Calculated properties

Crystal; Symmetry; System; Method; Result
Ru7IrO16; Immm; neutral Ir vacancy, Ir-rich; r²SCAN; "unrelaxed defect formation energy 5.45 eV; net magnetic moment change Δμ 1.1 μB"
rhodium(III) oxide(II); -; V_Rh^{×} center, Rh-rich; r²SCAN; "unrelaxed defect formation energy 3.58 eV; net magnetic moment change Δμ 3 μB"
Sc2WO6; P42/mnm; neutral O vacancy, site 4f at 0.29 0.29 0, O-rich; r²SCAN; "unrelaxed defect formation energy 6.80 eV; net magnetic moment change Δμ 2 μB"
orthorhombic silver thiophosphate; Pmn2_1; V_S^{×} center, Wyckoff position 2a at (0, 0.81, 0.15), S-rich limit; r²SCAN; "unrelaxed defect formation energy 1.89 eV; net magnetic moment change Δμ 0.0 μB"
CaCo2Ge2; I4/mmm; neutral Ge vacancy, Ge-rich; r²SCAN; "unrelaxed defect formation energy 3.31 eV; net magnetic moment change Δμ 4.5 μB"
In2Ti2O7; C2/m; neutral In vacancy, In-rich; r²SCAN; "unrelaxed defect formation energy 11.09 eV; net magnetic moment change Δμ 1 μB"
SrPdIn; Pnma; neutral Pd vacancy, Pd-rich; r²SCAN; "unrelaxed defect formation energy 1.55 eV; net magnetic moment change Δμ 0.0 μB"
hexagonal SrAl2As2; P6_3/mmc; V_Sr^{×} center, Sr-rich; r²SCAN; "unrelaxed defect formation energy 2.80 eV; net magnetic moment change Δμ 0.0 μB"
orthorhombic TiRhSi; Pnma; V_Si^{×} center, Si-rich; r²SCAN; "unrelaxed defect formation energy 3.84 eV; net magnetic moment change Δμ 0.0 μB"
hexagonal W3MoS8; P-6m2; V_Mo^{×} center, Mo-rich; r2SCAN+rVV10; "unrelaxed defect formation energy 7.49 eV; net magnetic moment change Δμ 0.0 μB"
tetragonal TaMoN; P4/nmm; V_Ta^{×} center, Ta-rich; r²SCAN; "unrelaxed defect formation energy 3.16 eV; net magnetic moment change Δμ 0.0 μB"
orthorhombic iridium monosilicide; -; V_Si^{×} center, Si-rich; r²SCAN; "unrelaxed defect formation energy 4.04 eV; net magnetic moment change Δμ 0.0 μB"
BiSb3Te6; R-3m; neutral Bi vacancy, Bi-rich; r2SCAN+rVV10; unrelaxed defect formation energy 1.65 eV
SrTi(PO4)2; C2/c; neutral Sr vacancy, Sr-rich; r²SCAN; "unrelaxed defect formation energy 12.63 eV; net magnetic moment change Δμ 2 μB"
tetragonal SnGeO4; I4_1md; V_O^{×} center, Wyck. 8b, frac. coords. 0 0.19 0.27, O-rich environment; r²SCAN; "unrelaxed defect formation energy 4.72 eV; net magnetic moment change Δμ 0.0 μB"
tetragonal In2TeSe2; I4_1md; V_Te^{×} center, Te-rich; r2SCAN+rVV10; "unrelaxed defect formation energy 2.32 eV; net magnetic moment change Δμ 0.0 μB"